Calculated properties

Task: estimate the r2SCAN result for an O atom (bonded to 1 In, 1 Ga and 1 Zn; 2.98 Å from the defect) at an O vacancy holding two H (charge +2; as one H on metal and a hydroxyl; the missing O was bonded to 2 In, 1 Ga and 1 Zn; nearest metals Zn at 2.0 Å, Ga at 2.1 Å, In at 2.6 Å, In at 2.7 Å and Ga at 3.3 Å) in low-density a-InGaZnO4 model with ρ = 4.75 g·cm⁻³ (remark: such values missed their lab check; a learned potential made the glass; the sign means little, as η is near 1).
Answer: nuclear quadrupole coupling constant C_Q of ¹⁷O 4.87 MHz and EFG asymmetry parameter η 0.92